DFT results

HSE06 run on Si4SeS3 (C2) (remark: doubtful: it includes the strain energy of another functional's geometry) finished: SiS–SiSe mixing energy (C2/m endmembers as reference) = 0.086 meV per atom